Calculated properties

Within LDA (VWN), PbSe (Cmcm) is found to have a calculated VBM–CBM gap of 0.63 eV. Measurements on PbSe (phase not stated) find a band gap of 0.27 eV (300 K, at L point).
Pt4NiPd3Si8 (Pm, no. 6) was studied in AM05, where its calculated VBM–CBM gap equals 0.00 eV.
Within PBE, a sheet of ordered WTe0.25Se1.75 is found to have a calculated VBM–CBM gap of 0.00 eV.
Within PBEsol, a sheet of MoW3S8 is found to have a calculated VBM–CBM gap of 1.85 eV.